GGA-PBE gives 3R-CuInO<sub>2</sub> (+2% (0001) biaxial strain) (remark: doubtful) a strain perpendicular to the (0001) plane of -1.207 %.
rev-vdW-DF2 gives Ge<sub>2</sub>BiSb<sub>3</sub>Te<sub>8</sub> (space group Pm) (-2.4% (001) biaxial strain, out-of-plane dimension fixed) a mean NN distance of 2.964 Å, a shortest Te nearest-neighbour distance of 2.815 Å and a longest Te–X distance (X = first-shell neighbor) of 3.202 Å.